compound & space group & system & method & result \\
\hline
wurtzite zinc(II) oxide & #186 & Mn_i center & DD-RSH-CAM & charge-state transition level (+3/+2) referenced to the VBM 0.73 eV; charge-state transition level (+3/+2) under the CBM 3.19 eV \\
La2Ni4SnSb3 (100) surface & #115 & top layer LaNi2Sb2, then LaNi2SnSb & r²SCAN & work function 3.96 eV \\